Simulation summary

Si3Ge2Sn(100) surface in I-4m2, #119, H-terminated 8.0 Å slab / HISS / theoretical Eg (direct): 1.669 eV